DFT results

When Ca_Al–Zn_Al in alpha-Al2O3 (ground-state configuration in each charge state) is calculated with r2SCAN (remark: not checked against measurements), the lowest eigenvalue of the elastic dipole tensor in charge state 0 (positive for lattice expansion) is 23.8 eV, the intermediate principal elastic dipole component, charge 0 (sign convention: positive = expansive) is 26.7 eV and the largest principal value of the elastic dipole tensor in charge state 0 (positive for lattice expansion) is 36.6 eV.